Simulation summary

With RPBE//rev-vdW-DF2, we obtain for NH3* → NH2* + H* on Ru(10-15) precovered with 1.2 dmbd nm⁻² (1.69 nm² cell, dmbd: 2,3-dimethylbutadiene) (remark: the clean surface's cell may differ in width) an energy of the transition state less that on the clean surface, both relative to the gas of 0.06 eV. Calculations on Mo(CH2CHCHCH2)3* → Mo(CH2CHCHCH2)2(CH2CHCCH2)* + H* on Mo(110) precovered with 9.1 NH/nm² (supercell area of 1.75 nm²) with r2SCAN+rVV10//rev-vdW-DF2 (remark: the same calculation in rev-vdW-DF2 missed its lab check on clean surfaces' barriers; the layer has a lower arrangement that the search missed; it binds differently on the clean surface) yield an energy of the transition state less that on the clean surface, both relative to the gas of 5.18 eV. With optB88-vdW//rev-vdW-DF2, we obtain for the reaction Rh(EtCp)(cod)* → Rh(EtCp)* + cod* on Rh(211) precovered with 7.9 O per nm² (1.78 nm² cell, cod: 1,5-cyclooctadiene) (remark: the same calculation in rev-vdW-DF2 missed its lab check on clean surfaces' barriers; the layer rearranges into a higher form than its reference, and a lower one may exist; the clean surface was searched harder than the layer; DFT didn't follow the whole path; it binds differently on the clean surface; the clean surface's value is doubtful) an energy of the transition state less that on the clean surface, both relative to the gas of 2.52 eV. Calculations on the surface reaction CH3CH2OH(ads) + Cl(ads) → CH3CH2O(ads) + HCl(ads) on Ir(111) bearing 7.8 preadsorbed Cl per nm² (supercell area of 1.03 nm²) with rev-vdW-DF2 (remark: this method missed its lab check on clean surfaces' barriers; the barrier may be too high, as the path starts above the reactants' lowest state; the layer rearranges into a higher form than its reference, and a lower one may exist; the search may have missed a lower arrangement of the layer; it binds differently on the clean surface) yield an energy of the transition state less that on the clean surface, both relative to the gas of 1.03 eV.